compound  functional  result
Cu Σ19(116) GB with C segregated interstitially to sites 1 and 3 and substitutionally to the large-volume site  DFT (r2SCAN)  segregation energy per defect -1.03 eV; boundary energy -0.45 J/m²; excess volume 0.752 Å; specific resistance 0.6326 fΩ m²
a Σ17(334) grain boundary in Mo with its tight atom taken out  r2SCAN (our DFT code, relaxing)  segregation energy per defect -3.02 eV; excess volume 0.203 Å; specific resistance 0.7566 fΩ m²
Σ3(112) GB in Mo with B segregated to the large-volume substitutional site  PET-MAD (a learned potential)  segregation energy per defect -0.1 eV; boundary energy 0.459 J/m²; excess volume 0.735 Å
Σ9(114) tungsten grain boundary with hydrogen in interstice 1 and carbon in interstice 3  PET-MAD (a learned potential, grain ang: 16, relaxed ang: 12)  segregation energy per defect -1.74 eV; excess volume 0.506 Å
Ru (10-15) GB with C at interstitial site 2 and with C and S at the large- and small-volume substitutional sites respectively  r2SCAN (our DFT code, relaxing)  segregation energy per defect -1.06 eV; excess volume 0.987 Å; specific resistance 0.8884 fΩ m²
Ru (10-15) GB structure 2 with S_i at site 1  LDA (VASP, on a learned potential's structure)  segregation energy per defect -2.00 eV; boundary energy 1.14 J/m²
a Σ3(112) grain boundary in Mo with O in hole 2, in a 3-fold cell  PET-MAD (a learned potential)  segregation energy per defect -1.54 eV; excess volume 0.189 Å
N-doped Co Σ5(210) GB (interstitial site 1)  PET-OMATPES (a learned potential)  segregation energy per defect -0.557 eV; boundary energy 0.85 J/m²; excess volume 0.493 Å
a Σ5(210) grain boundary in Cu with S in hole 1, in a 3-fold cell  PET-MAD (a learned potential)  segregation energy per defect -0.686 eV; excess volume 0.616 Å
Ru (11-22) GB + C interstitial (site #1)  LDA (Quantum ESPRESSO, on a learned potential's structure, mesh ang: 40)  segregation energy per defect -1.06 eV
Si-doped Co Σ5(210) GB (interstitial site 1)  PET-OMATPES (a learned potential)  segregation energy per defect -1.01 eV; boundary energy 0.323 J/m²; excess volume 0.836 Å
Σ3(111) copper grain boundary with oxygen segregated to interstitial site 2  LDA (VASP, on a learned potential's structure, grain ang: 16, mesh ang: 48, relaxed ang: 10)  segregation energy per defect -0.241 eV; boundary energy -0.696 J/m²